Simulation summary

r2SCAN run on PdRuAs (P4/nmm) finished: formation energy = -0.22 eV per atom
HSE06 run on SrNi2Si2 (I4/mmm) (remark: doubtful: it includes the strain energy of another functional's geometry) finished: formation energy = -0.51 eV per atom